## initially bare NiSi(010), in the setting Pnma, whose b is the shortest axis, after adsorbing 3.5 N per nm², reaction N(g) → N(surface), 1.13 nm² cell
rev-vdW-DF2//r2SCAN+rVV10 results
remark: not checked against measurements; a rebuilt layer, which a real surface needn't reach; the starting surface has a lower form
mean energy of reaction for building up this coverage from zero: -6.19 eV

## AlN(0001), with three F for every four top Al atoms, N atom (bonded to 2 C and Hf, and to Al of the surface; one of 2 alike) of intact adsorbed Hf(NMe2)4, coverage 1.00 per nm²
HSE06 ΔSCF on r2SCAN+rVV10 geometries results
remark: not checked against measurements; the slab has an unscreened polarization field; partly dissociated, with a bond stretched by over 18%; a bond of the surface opens
N 1s core-level shift with respect to N bound to 2 C and Hf in gas-phase Hf(NMe2)4: 1.72 eV

## hexagonal La2O3 (P-3m1), Ge on La's site next to Ge on La's site, charge -1, spin 1/2, about C1 symmetry, nucleus: Ge with 3 O at 1.78 to 1.82 Å, part of the defect and with the most spin
HSE06 results
remark: this charge is never the stable one; the isotropic part lacks core polarization
principal HFCC A(⁷³Ge), smallest in magnitude: -490 MHz
germanium-73 hyperfine tensor eigenvalue with the middle absolute value: -490 MHz
⁷³Ge A-tensor eigenvalue of largest magnitude: -549 MHz

## α-GaN, aluminum–scandium complex (AlGa–ScGa), charge 0, atom: Al with 4 N at 1.88 to 1.91 Å, part of the defect
r2SCAN results
Al Bader charge q (ground state): 2.41 e

## an extra Cl atom in amorphous Ru70Ta30, in one cell, at the most stable site, with nearby atoms Ru 2.30, Ru 2.35, Ru 2.41, Ta 2.51, Ta 2.59, Ru 2.74, Ta 3.00, Ta 3.06 Å away
r2SCAN results
remark: a most stable site has a host atom moved to another place, and a lower one may have been missed; a learned potential made the glass
Cl vib. freq. (lowest of 3, fixed host): 177 1/cm
Cl vibrational frequency (host atoms fixed, middle of three modes): 242 1/cm
highest of the three Cl vibrational frequencies with host atoms fixed: 316 1/cm

## B4 ZnO, tin-for-zinc substitution (SnZn), M_tot = 0 μ_B at q = +2, M_tot = 1 μ_B at q = +1
HSE06 results
configuration-coordinate difference ΔQ between the q = +2 and q = +1 equilibrium geometries: 1.10 amu^½ Å
largest atomic displacement between the +2 and +1 charge states: 0.09 Å

## RhCl(PF₃)(ads) → Rh(PF₃)(ads) + Cl(ads) on the Rh(100) surface
rev-vdW-DF2 results
breaking Rh-Cl bond distance at the TS: 3.29 Å
magnitude of the imaginary vibrational wavenumber at the saddle point, slab kept rigid: 31 1/cm
transition-state net Bader charge of the adsorbate: -0.42 e
ZPVE correction to the forward barrier height: -0.01 eV

## Ga₇AlAs₈ (F-43m), silver in an interstitial position (Agᵢ), ordered alloy, chemical potentials referenced to the elemental phases
HSE06 results
remark: a lower state may be missing; not checked against measurements
formation energy with the Fermi level at midgap: 2.00 eV
favored charge state for the Fermi level at the gap center: 1 e
ΔEf(q = +1) with the Fermi energy at the VBM: 1.26 eV

## β-Si₃N₄(0001) with NH₂ and NH coverages of 6.0 and 6.0 nm⁻², band of the antisymmetric N-H stretch of hydrogen-bonded NH2 bonded to Ru and Si (one mode per cell) at the reacting site after the step Ru(dmbd)(CO)3 → Ru(dmbd)(CO)2* + CO (dmbd = 2,3-dimethylbutadiene), cell area 1.5 nm²
r2SCAN+rVV10 results
remark: the product may have lower forms
d_avg of the bonds involved in the stretching mode: 1.019 Å
interatomic force constant along the bond axis, from the Cartesian Hessian: 39.3 eV/Å²

## I loss from SiH₂I₂* to give SiH₂I* and I* on the Si-terminated (111) facet of NiSi₂ already carrying 7.8 Cl adatoms per nm², surface cell area 1.15 nm²
harmonic transition-state theory on r2SCAN+rVV10//rev-vdW-DF2 results
remark: the same calculation in rev-vdW-DF2 missed its lab check on clean surfaces' barriers; the barrier may be too high, as the path starts above the reactants' lowest state; the surface itself rearranges; the layer rearranges into a higher form than its reference, and a lower one may exist
base-10 logarithm of the forward reaction rate constant in s⁻¹ at 200 °C: -20.9
base-10 logarithm of the forward reaction rate constant in s⁻¹ at 300 °C: -15.2
base-10 logarithm of the forward reaction rate constant in s⁻¹ at 400 °C: -11.2
base-10 logarithm of the reaction probability per incident gas molecule at 300 °C, if not blocked by the layer: -29.4

## monoclinic ZrO2 (P21/c), F on O's site next to Ti on Zr's site, charge 0, spin 1/2, on the O site with 3 Zr at a mean 2.09 Å, about C1 symmetry, nucleus: Ti with 6 O at 2.03 to 2.27 Å and 1 F at 2.14 Å, part of the defect and with the most spin
HSE06 results
remark: not checked against measurements
CQ(⁴⁷Ti): 53.2 MHz
quadrupolar asymmetry parameter ηQ: 0.68

## additional F atom in a-Ru₇₀Ta₃₀, in one cell, at the highest saddle of the easiest endless path, with nearby atoms Ru 2.10, Ru 2.19, Ru 2.40, Ta 2.45, Ta 2.46, Ru 2.54 Å away, without zero-point energy
PBEsol on rescaled r2SCAN geometries results
remark: not checked against measurements; for H in metallic glasses such barriers are mostly above the measured ones; a learned potential made the glass
permeation activation energy (per atom, referenced to gas-phase F₂): 0.31 eV